Computed values

Be19Rh40Si21 (space group P4/mmm, #123) by r2SCAN -> G-modulus 107 GPa, elastic modulus (E) 282 GPa
Ba2Sb2Te5 (space group P21/c, #14) by r2SCAN -> G-modulus 13 GPa, elastic modulus (E) 31 GPa